Calculated properties

Calculations on antisite nitrogen on the gallium sublattice (N$_{Ga}$) in GaN (charge -1, spin 1/2, about Cs symmetry, nucleus: Ga with 4 N at 1.85 to 1.97 Å, 3.65 Å from the atom with the most spin, mean of 2 alike) with HSE yield a C$_{Q}$(⁶⁹Ga) of -28.9 MHz, a η$_{Q}$ of 0.13, a Voronoi spin population of the atom of 0.000 electrons and a N$_{d}$↑ − N$_{d}$↓ in the atom's PAW sphere of 0.001 electrons.
Calculations on the gallium vacancy complexed with an aluminum dopant on a gallium site (V$_{Ga}$–Al$_{Ga}$) in β-Ga$_{2}$O$_{3}$ in C2/m, monoclinic (charge -1, spin 1, on the Ga site with 4 O at a mean 1.84 Å and the Ga site with 4 O at a mean 1.84 Å, about C2h symmetry, nucleus: Ga with 4 O at 1.82 to 1.88 Å, 3.23 Å from the atom with the most spin, mean of 4 alike) with PBEsol on HSE06 geometries yield a C$_{Q}$(⁶⁹Ga) of 15.0 MHz and a Voronoi spin population of the atom of -0.001 electrons.